Crystal & Symmetry & Case & Functional & Remark & Result \\
\hline
TiC & #225 & Re_Ti defect & r2SCAN meta-GGA & - & Bader charge on Re 1.45 e; local magnetic moment on Re 0 Bohr magnetons; shortest Re-C interatomic distance 2.14 Å \\
RuSi & #221 & Re_Ru defect & r2SCAN meta-GGA & - & Bader charge on Re -0.82 e; local magnetic moment on Re 0 Bohr magnetons; Ω_rel 0.8 Å^3; shortest Re-Si interatomic distance 2.52 Å; shortest Re-Ru interatomic distance 2.95 Å \\
TiN & Fm-3m & Re migration by the interstitial mechanism & r2SCAN meta-GGA & - & Bader charge of Re in the lowest-energy configuration 0.48 e; m_Re, lowest-energy state 0 Bohr magnetons; ΔV_rel (ground state) 25.9 Å^3; d_min(Re-N) in the lowest-energy configuration 1.94 Å; d_min(Re-Ti) in the lowest-energy configuration 2.14 Å \\
Re-for-Ti substitution in amorphous Ti38B25N37 & - & mean over sites & r2SCAN meta-GGA & a learned potential made the glass & Bader charge on the Re atom 0.77 e; Bader volume of Re 15.3 Å^3; Re magnetic moment 0 Bohr magnetons; nearest-neighbor distance of Re 2.07 Å \\